Computed values

r2SCAN predicts that Mo6Ta5Hf in #71 has an E_f of -0.1 eV/atom. r2SCAN gives α-PtTi an E_f of -1.0 eV/atom. r2SCAN predicts that NASICON-type AgTi2P3O12 has an E_f of -2.6 eV/atom. r2SCAN gives Ga3ZrY in #65 an E_f of -0.6 eV/atom. PBEsol gives CoSi4 in I4/mmm an E_f of -0.3 eV/atom. r2SCAN+rVV10 gives Ag3Dy2CsTe5 in #63 an E_f of -1.0 eV/atom. r2SCAN+rVV10 predicts that CuCa3Si2 in #62 has an E_f of -0.4 eV/atom. r2SCAN predicts that Mg2BaO3 in #71 (spin-paired calculation) has an E_f of -2.9 eV/atom. r2SCAN predicts that DyCdIn in P-62m has an E_f of -0.5 eV/atom. r2SCAN predicts that ZnAl2S4 in Fd-3m has an E_f of -1.2 eV/atom. r2SCAN+rVV10 predicts that Ni7MgC32O32 in #146 has an E_f of -0.6 eV/atom. r2SCAN gives Lu2Te3 in Fddd an E_f of -1.6 eV/atom. r2SCAN predicts that Rb3Y(BO3)2 in Pnnm has an E_f of -2.6 eV/atom. r2SCAN gives rock salt YSe in #225 an E_f of -2.0 eV/atom. r2SCAN+rVV10 gives B1 PbSe (spin-paired calculation) an E_f of -0.7 eV/atom. Experimentally, PbSe (Fm-3m) has a formation enthalpy of -25.1 kcal/mol (298 K, hot-zone calorimetry). r2SCAN+U predicts that MnMgLa2O6 in #148 has an E_f of -3.2 eV/atom.